Relaxed structures from a DFT study of a free-standing (-111) film of 6 cation layers cut from monoclinic (P21/c) Hf0.5Zr0.5O2; Hf and Zr in alternate planes, 2×1 cell, bare, doped with 2 Y for Hf and 1 O vacancy per 88 Å² cell

They can include metastable forms, forms that only their symmetry keeps from distorting, and reference structures, such as a clean host or a free molecule. Many lattices were held, and may come from another functional. Learned potentials proposed many of the starting structures, and made any amorphous part.

A film (22 Hf, 95 O, 2 Y and 24 Zr atoms), relaxed in r2SCAN+rVV10:
143
Lattice="13.4523 0 0 3.2387 6.5365 0 0 0 32.3" pbc="T T F"
O 8.502 4.372 6.989
O 15.235 4.369 6.99
O 5.558 3.53 7.44
O 12.288 3.527 7.437
O 0.277 0.205 7.545
O 6.997 0.207 7.542
O 3.406 2.354 7.898
O 10.131 2.354 7.885
Zr 3.539 4.483 7.858
Zr 10.26 4.48 7.854
O 13.994 6.522 8.148
Hf 5.391 1.588 8.166
Hf 12.12 1.585 8.157
O 7.272 6.522 8.163
Zr 2.083 0.878 8.431
Zr 8.805 0.88 8.418
Hf 7.141 4.474 8.441
Hf 13.871 4.474 8.435
O 7.339 2.333 8.945
O 14.073 2.333 8.947
O 5.168 5.43 9.143
O 11.893 5.43 9.133
O 2.352 4.59 9.475
O 9.077 4.578 9.473
O 5.131 1.862 10.127
O 11.861 1.858 10.113
O 2.382 1.15 10.515
O 9.098 1.153 10.499
O 6.892 4.273 10.721
O 13.618 4.269 10.716
Zr 7.107 2.08 11.052
Zr 13.838 2.084 11.052
O 0.21 0.032 11.197
O 6.928 0.03 11.179
Hf 5.387 5.639 11.281
Hf 12.112 5.64 11.261
Zr 8.852 5.007 11.467
Zr 15.582 5.009 11.468
O 4.089 4.085 11.577
O 10.808 4.09 11.568
Hf 10.585 2.075 11.737
Hf 3.866 2.069 11.76
O 14.065 6.432 12.033
O 7.343 6.424 12.065
O 1.915 2.978 12.264
O 8.625 2.972 12.259
O 5.792 2.205 12.631
O 12.502 2.23 12.597
O 5.184 6.01 13.308
O 11.898 6.044 13.282
O 9.094 5.236 13.673
O 15.81 5.274 13.675
O 3.627 1.824 13.896
O 10.354 1.846 13.869
Zr 7.107 6.158 14.218
Zr 13.846 6.185 14.191
O 13.672 4.147 14.388
Hf 8.874 3.246 14.463
Hf 2.137 3.252 14.463
O 6.909 4.134 14.458
O 14.273 1.667 14.606
Zr 12.347 2.579 14.62
Zr 5.589 2.558 14.652
O 7.56 1.674 14.755
Hf 3.871 6.204 14.861
Hf 10.625 6.165 14.857
O 4.092 4.028 15.13
O 10.877 4.008 15.182
O 5.411 0.509 15.427
O 12.11 0.579 15.423
O 12.555 6.321 15.781
O 5.788 6.436 15.826
O 8.747 3.634 16.421
O 1.9 3.317 16.492
O 5.609 2.624 16.906
O 12.572 2.82 16.863
O 10.432 5.922 17.016
O 3.602 6.009 17.011
Zr 10.604 3.738 17.383
Y 3.823 3.849 17.402
Hf 5.81 0.74 17.623
Hf 12.331 0.848 17.649
O 10.416 1.699 17.56
Zr 9.146 0.119 17.808
Zr 2.24 0.106 17.864
O 14.359 5.742 17.884
O 7.458 6.133 17.851
Y 7.341 3.802 18.042
Zr 14.074 3.723 18.107
O 0.813 1.538 18.421
O 7.647 1.507 18.4
O 12.134 4.687 18.618
O 5.369 4.81 18.669
O 9.352 4.01 18.97
O 2.504 3.656 19.075
O 5.402 1.288 19.594
O 12.13 1.203 19.668
O 9.361 0.437 20.04
O 2.606 0.51 20.023
O 13.788 3.531 20.279
O 7.119 3.551 20.317
Zr 7.373 1.37 20.539
Zr 14.077 1.362 20.58
O 3.665 5.857 20.639
O 10.399 5.884 20.682
Hf 5.632 4.974 20.835
Hf 12.331 4.961 20.825
Zr 2.348 4.328 21.031
Zr 9.079 4.336 21.003
O 4.34 3.41 21.142
O 11.039 3.383 21.106
Hf 4.135 1.369 21.227
Hf 10.844 1.336 21.256
O 7.558 5.75 21.545
O 14.279 5.704 21.578
O 2.145 2.276 21.819
O 8.881 2.258 21.794
O 6.074 1.519 22.156
O 12.797 1.517 22.195
O 5.352 5.413 22.802
O 12.084 5.36 22.81
O 9.307 4.543 23.146
O 2.587 4.539 23.168
O 3.881 1.124 23.351
O 10.598 1.111 23.37
Hf 9.141 2.553 23.841
Hf 2.424 2.549 23.862
Zr 7.296 5.507 23.885
Zr 14.015 5.491 23.905
Zr 5.836 1.844 24.136
O 7.215 3.427 24.111
Zr 12.559 1.84 24.171
O 13.948 3.419 24.159
O 1.121 1.047 24.392
O 7.844 1.048 24.362
Hf 4.167 5.476 24.404
Hf 10.885 5.472 24.396
O 4.185 3.262 24.764
O 10.894 3.263 24.763
O 8.929 6.429 24.87
O 15.656 6.425 24.887
O 5.938 5.552 25.302
O 12.647 5.557 25.311
